compound; functional; remark; nickel–chlorine distance across the broken bond in the product [angstrom]; Mayer bond index for the cleaved Ni-Cl bond in the product; new Ni–Si bond length in the product [angstrom]; Mayer bond order between the newly bonded Ni and Si atoms in the product; new Si–Cl bond length in the product [angstrom]; Mayer bond order between the newly bonded Si and Cl atoms in the product
NiCl2 + SiCl2 → Ni(SiCl3)Cl (insertion, gas phase); ωB97X-D3(BJ); an atom bridges the metal and another atom in the product; 3.61; 0.03; 2.06; 1.08; 2.01; 1.27